Calculations on V3Pt5 (space group P4/mmm) with PET-OMat-S (machine-learned potential) yield a shear modulus (VRH average) of 100.4 GPa, a Hill-averaged Young's modulus of 261.5 GPa, a c11 of 429.5 GPa, a c12 of 88.99 GPa, a c13 of 150.0 GPa and a c33 of 347.6 GPa.
With MACE-MPA-0 (machine-learned potential), we obtain for Pb3CdSSe3 (space group Cm) a shear modulus (VRH average) of 16.42 GPa, a Hill-averaged Young's modulus of 43.60 GPa, a Poisson's ratio (Hill) of 0.328, a longitudinal sound velocity v_l (polycrystalline) of 2.920 km/s, a v_t (polycrystal) of 1.478 km/s and a Debye temperature from elastic constants of 163.1 K.
With SevenNet-l3i5 (machine-learned potential), we obtain for Pt4AuZn3 (space group I4/mmm) a shear modulus (VRH average) of 42.51 GPa, a Hill-averaged Young's modulus of 118.8 GPa, a c11 of 228.3 GPa, a c12 of 183.9 GPa, a c13 of 168.0 GPa and a c33 of 236.8 GPa.
With PBEsol, we obtain for CaGa2S4 (calcium gallium sulfide) (space group I4/m) a shear modulus (VRH average) of 14.64 GPa, a Hill-averaged Young's modulus of 36.28 GPa, a c11 of 47.83 GPa, a c12 of 6.03 GPa and a c13 of 3.76 GPa.
With PET-OMAD-S (machine-learned potential), we obtain for Zr2V2Ge3 (space group C2/m) a shear modulus (VRH average) of 57.15 GPa, a Hill-averaged Young's modulus of 150.5 GPa, a Poisson's ratio (Hill) of 0.317, a longitudinal sound velocity v_l (polycrystalline) of 5.443 km/s, a v_t (polycrystal) of 2.818 km/s and a Debye temperature from elastic constants of 368.5 K.
With PET-MAD-S 1.6+D3(BJ) (machine-learned potential), we obtain for KBaSb (space group F-43m) a shear modulus (VRH average) of 11.10 GPa, a Hill-averaged Young's modulus of 28.27 GPa, a c11 of 39.56 GPa, a c12 of 11.44 GPa, a c44 of 9.47 GPa and a Poisson's ratio (Hill) of 0.274.
Calculations on Ba4SrMgN2Bi2 (space group Cmmm) with SevenNet-0 (machine-learned potential) yield a shear modulus (VRH average) of 19.15 GPa, a Hill-averaged Young's modulus of 49.43 GPa, a Poisson's ratio (Hill) of 0.291, a longitudinal sound velocity v_l (polycrystalline) of 3.349 km/s, a v_t (polycrystal) of 1.819 km/s and a Debye temperature from elastic constants of 190.8 K.
With PET-OMat-S (machine-learned potential), we obtain for TaAg5 (space group C2/m) a shear modulus (VRH average) of 29.55 GPa, a Hill-averaged Young's modulus of 81.25 GPa, a Poisson's ratio (Hill) of 0.375, a longitudinal sound velocity v_l (polycrystalline) of 3.618 km/s, a v_t (polycrystal) of 1.619 km/s and a Debye temperature from elastic constants of 208.7 K.